formula, system, theory, remark, mean Born effective charge of O along a [e], mean Born effective charge of O along b [e], mean Born effective charge of O along c [e]
perovskite BaTiO3 with 6 La for Ba and 6 Al for Ti in 8 formula units, "one quasi-random cell, stress-free, space group Ama2, pseudocubic axes a ≤ b ≤ c", PBEsol on r2SCAN+rVV10 geometries, not checked against measurements, -2.64, -2.60, -2.60
Zn-substituted rocksalt CaO (2 Zn_Ca per 16-f.u. cell), "one quasi-random cell, stress-free, space group Fmm2, pseudocubic axes a ≤ b ≤ c", PBEsol on r2SCAN+rVV10 geometries, not checked against measurements, -2.37, -2.37, -2.37
anatase (TiO2)_16 containing 1 substitutional C at Ti positions, "stress-free, space group P1, the ideal anatase cell's axes a ≤ b", PBEsol on r2SCAN+rVV10 geometries, not checked against measurements, -3.06, -2.92, -2.68
"CaTiO3 perovskite, 1 Ca replaced by K and 1 Ti replaced by Ta, 8 formula units", "SG P1, 1 SQS cell, unstressed, pc axes a ≤ b ≤ c", PBEsol on r2SCAN+rVV10 geometries, not checked against measurements, -3.12, -3.05, -3.08
perovskite SrTiO3 with 2 Nd for Sr and 2 Al for Ti in 8 formula units, "one quasi-random cell, stress-free, space group Cm, pseudocubic axes a ≤ b ≤ c", PBEsol on r2SCAN+rVV10 geometries, not checked against measurements, -2.97, -2.94, -2.94
superlattice of alternating (001) layers of anatase TiO2 and SnO2, "2/1 cation-plane stacking, zero stress, I41/amd, ideal anatase axes a ≤ b", PBEsol on r2SCAN+rVV10 geometries, not checked against measurements, -2.81, -2.81, -2.55
Be-substituted rocksalt MgO (12 Be_Mg per 16-f.u. cell), "minimum-energy configuration among those sampled, fully optimized, C2/m symmetry, a ≤ b ≤ c in pseudocubic notation", PBEsol on r2SCAN+rVV10 geometries, "not checked against measurements; the rock-salt cell is probably only metastable; the structure is a saddle, not a minimum", -2.11, -2.11, -1.99